First-principles data

* monoclinic HfO2 (space group P21/c), interstitial Ir, net spin 1 μB at charge 0 and 0 μB at charge -1, in a metastable form at charge 0: HISS (remark: one charge is never the lowest (negative U); the host also self-traps holes; such values missed their lab check) vertical emission energy if radiative (hole capture at charge -1) 3.05 eV, vertical photoionization energy (hole release from charge 0) 5.37 eV
* hexagonal gallium nitride, rhodium interstitial, net spin 1 μB at charge +2 and 2 μB at charge +1: r²SCAN (remark: such energies were too low in their lab check) vertical emission energy if radiative (electron capture at charge +2) 0.63 eV, vertical photoionization energy (electron release from charge +1) 2.12 eV, vertical emission energy if radiative (hole capture at charge +1) 0.24 eV, vertical photoionization energy (hole release from charge +2) 1.74 eV
* 4H-silicon carbide, oxygen dopant on a carbon site, on the quasi-cubic site of C, net spin 1 μB at charge +1 and 0 μB at charge 0, in a metastable form at charge +1: DD-r²SCAN (remark: such values missed their lab check) vertical emission energy if radiative (electron capture at charge +1) 0.50 eV, vertical photoionization energy (electron release from charge 0) 2.52 eV, vertical emission energy if radiative (hole capture at charge 0) 0.99 eV, vertical photoionization energy (hole release from charge +1) 3.00 eV
* β-silicon nitride, carbon dopant on a nitrogen site, on the N site with 3 Si neighbours at a mean 1.73 Å, net spin 0 μB at charge +1 and 1 μB at charge 0: HISS (remark: such values missed their lab check) vertical emission energy if radiative (electron capture at charge +1) 1.26 eV, vertical photoionization energy (electron release from charge 0) 6.57 eV, vertical emission energy if radiative (hole capture at charge 0) 0.05 eV, vertical photoionization energy (hole release from charge +1) 5.37 eV